1. fergusonite LuNbO₄: PBEsol (remark: doubtful) mean electron effective mass 1.52 electron masses
2. Ag2CdSiTe4 (space group I-42m): MS-PBEl hole mass (harmonic mean over directions) 0.179 m_e
3. KTlO₂ (space group R3̄m), point defect Cd_{Tl}, 1-in-13 replacement: r2SCAN lattice constant a 3.445 Å, lattice constant c 18.29 Å, mean distance from the doped site to its 6 nearest neighbours 2.320 Å, change in volume per atom -0.256 %
4. chalcopyrite AgGaS₂, (110)-oriented surface, 16.0 Å thick film: LDA ionization potential 6.08 eV